First-principles data

crystal	case	theory	remark	result
Ti–O bond cleavage in Ti(OH)₃-OTi(OH)₃ (TiO₂ cluster model) by HO₂⁻ in aqueous solution with the anion's O–O bond left intact	3 added explicit waters, c(etchant) = 1 mol/L, via initial addition of the new group to the metal	ωB97M-V/SMD//B3LYP-D4	this method missed its lab check; includes the metal's uptake of water; the metal may hold too few waters; forms with a further bridge, which can be much lower, were left out	relative electronic energy of the pre-reactive complex (separated reactants set to zero) -130.8 kJ mol⁻¹; ΔE_elec of TS1 (Ti-O formation) vs. separated reactants -111.8 kJ mol⁻¹; ΔEel(INT1, bond intact, new non-aqua ligand on the metal) vs. separated reactants -119.9 kJ mol⁻¹; electronic energy of the second saddle point (H transfer) relative to the separated-reactant asymptote -102.3 kJ mol⁻¹; electronic energy, with respect to the isolated reactants, of the second intermediate with the bond unbroken and a new group other than H2O bound to the metal centre -137.6 kJ mol⁻¹; electronic energy of the third transition state relative to the separated reactants (Ti-O forms and 2 H transfers) -130.2 kJ/mol
AlMe3 adsorbed on Si(100)-(2×1), with one OH and one H on each dimer, and every OH on the same side of the row	undissociated, 0.85 molecules/nm²	r²SCAN+rVV10	at best metastable, as a reacted form is lower in r2SCAN+rVV10	sum of the net atomic Bader charges over the adsorbate 0.02 e; adsorption-induced change in vacuum level, ΔE_vac 0.61 eV
Si₂N₂O (amorphous)	one Ar atom, at the diffusion bottleneck of one model cell, within a ring of 6 silicon, 2 nitrogen and 4 oxygen atoms, centred 1.97 Å from the nearest atom of the undistorted glass, with a closest contact of 2.38 Å between Ar and N	rev-vdW-DF2 on r²SCAN+rVV10 geometries	not checked against measurements; a learned potential made the glass	activation energy for permeation, from the gas phase to the top of the easiest path through the glass 3.74 eV; activation energy for diffusion, from the most stable site to the top of the easiest path through the glass 4.01 eV
Ni(PF₃)₃ + H₂O → NiH(OH)(PF₃)₃ (gas phase, oxidative addition)	-	ωB97X-D3(BJ)	a species has a lower, rearranged form	Hirshfeld partial charge on Ni in the reaction product -0.11 e